First-principles data

Calculations on Rb6H4ClF (C2/m) with evGW0@r2SCAN yield a calculated smallest direct gap of 6.155 eV.
In the lab, La2O3 (C-form, Ia-3) shows an optical gap of 5.6 eV (film, onset of strong absorption, UV absorption edge). With HSE06, we obtain for hexagonal La₂O₃ (#164) (sheared by +1.8% between the [11-20] and [1-100] axes) a calculated smallest direct gap of 5.439 eV, an energy relative to the unstrained cell of 0.744 meV/atom and a shear stress of 0.802 GPa.
Calculations on trigonal La₃LuSc₂O₉ (#156) with r2SCAN yield a calculated smallest direct gap of 3.197 eV.
With PBEsol, we obtain for rhombohedral Ca₄PdSe₆ (#167) a calculated smallest direct gap of 0.225 eV.
Calculations on PbSrPBr (R3m) (+1.5% uniaxial strain along [1-100]) with HSE06 yield a calculated smallest direct gap of 1.959 eV.
With r2SCAN, we obtain for Be2SSe (I-42d) (-1% biaxial strain in the (100) plane) a calculated smallest direct gap of 3.177 eV.
With HSE06@PBE, we obtain for orthorhombic LaInO₃ a calculated smallest direct gap of 4.254 eV.
With r2SCAN, we obtain for tetragonal Rb₂TiBrCl₅ (#107) (ε_[110] = +0.75%, uniaxial) a calculated smallest direct gap of 2.139 eV.
Measurements on unstrained WO3 (P21/c) find a smallest direct gap of 3.5 eV (direct optical gap, photoelectrochemical). Calculations on cubic WO₃ (sheared by +1.5% between the [110] and [001] axes) with PBEsol yield a calculated smallest direct gap of 1.543 eV.
Calculations on Na3LiGa4C4 (P-6m2) with SCAN+rVV10 (remark: doubtful: the gap is so narrow that the bands may be crossed or inverted) yield a calculated smallest direct gap of 0.476 eV.
With HSE06@PBE, we obtain for scheelite-type BaWO₄ ((001)-plane biaxial strain: -2.25%, cell clamped out of plane) a calculated smallest direct gap of 6.587 eV.
Calculations on ZrPt2Se6 (C2/m) (+2.4% biaxial strain in the (001) plane) with r2SCAN+D3(BJ) yield a calculated smallest direct gap of 0.825 eV.
With HSE06, we obtain for tetragonal CdAl₂Te₄ (#111) (in the ZnAl₂Te₄ lattice) a calculated smallest direct gap of 2.274 eV, a shear modulus (Hill average) of 18.89 GPa, a Young's modulus (Hill average) of 49.35 GPa, an elastic constant C11 of 62.34 GPa, an elastic constant C12 of 42.25 GPa and an elastic constant C13 of 31.25 GPa.
With TPSS, we obtain for orthorhombic ordered AlTa₀.₅Nb₀.₅O₄ (#30) (external pressure of 12 GPa) a calculated smallest direct gap of 3.284 eV.
Calculations on monoclinic Bi₇SbTe₁₂ (#6) with HSE06+D3(BJ) yield a calculated smallest direct gap of 0.967 eV.
Calculations on triclinic AlTeF (#2) with DD-RSH-CAM yield a calculated smallest direct gap of 3.427 eV.
With HSE06, we obtain for AgCd2SbSe4 (Cm) a calculated smallest direct gap of 1.721 eV.
With HSE06+D3, we obtain for CH4N2S (P-421m) a calculated smallest direct gap of 5.190 eV and a hole mass (harmonic mean over directions) of 2.289 m_e.
Calculations on In2BP2As (Cm) with HSE06 yield a calculated smallest direct gap of 0.927 eV.
With HSE06, we obtain for monoclinic C₂H₄N₂NiSe₄ (#14) (in the C₂H₄N₂NiS₄ lattice) a calculated smallest direct gap of 2.557 eV.
Calculations on Bi6Se4S2Te3 (P-1) with PBE0 yield a calculated smallest direct gap of 2.259 eV.
In the lab, InGaO3 (β-Ga2O3 type, C2/m) shows a band gap of 3.3 eV (approximate). With HSE06, we obtain for hexagonal InGaO₃ (#194) a calculated smallest direct gap of 3.527 eV.
Calculations on triclinic C₁₂H₁₂N₂O₂ (#2) (external pressure of 3 GPa) with HSE06+D3 yield a calculated smallest direct gap of 2.005 eV and a hole mass (harmonic mean over directions) of 3.335 m_e.
With HSE06, we obtain for B4SbAsP2 (Pm) (+4.5% shear strain between [010] and [001]) a calculated smallest direct gap of 1.242 eV, a hole mass (harmonic mean over directions) of 0.315 m_e, an energy relative to the unstrained cell of 9.641 meV/atom and a shear stress of 5.091 GPa.